{"formula": "hexagonal AlN(10-10)/rutile IrO2(110) interface", "xc": "r2SCAN+rVV10", "remark": "this method missed its lab check", "static permittivity of the film along the normal": 7.89}
{"formula": "Cl as an interstitial at the interface of MoSi2(110) on Si(111)", "case": "1.95×10¹⁴ per cm²", "xc": "r2SCAN", "remark": "another sort of site lies lower; a nearly equal site gives another shift; the contact is strongly strained; a lone dopant may differ; an idealized interface; this method failed its lab check", "segregation energy (from the interior of Si) [eV]": -2.41}